## HfSi3O8 in Immm
MACE-MPA-0 (machine-learned potential) results
remark: doubtful: the cell and its end members may not have kept one structure
ΔE_mix vs. P42/mnm SiO2 and P42/mnm HfO2: 128.6 meV/atom